Computed values

At the HSE06 ΔSCF on r2SCAN+rVV10 geometries level, a surface Al atom (bonded to 4 O and F, and to O of the adsorbate; 1.8 Å below the adsorbate-free surface's top heavy atom) beside intact adsorbed RuO4 on amorphous Al2O3 with 7.2 F per nm² (coverage 0.90 per nm²) (remark: its lab check passed, but had no case like this; one small patch, and a learned potential made the glass; the surface is metastable, as it has a lower form) shows an Al 2p3/2 core-level shift with respect to the substrate line of 0.65 eV.
At the HSE06 ΔSCF on r2SCAN+rVV10 geometries level, a surface Al atom (bonded to 3 N, and to Cl of the adsorbate; level with the adsorbate-free surface's top heavy atom; Al-N 1.84 to 1.95 Å, Al-adsorbate Cl 2.20 Å; one of 2 alike) beside intact adsorbed TaCl5 on clean AlN(10-10) slab (1.08 nm⁻² coverage) (remark: its lab check passed, but had no case like this; partly dissociated, with a bond stretched by over 18%; at best metastable, as a reacted form is lower) shows an Al 2p3/2 core-level shift with respect to the substrate line of 1.20 eV.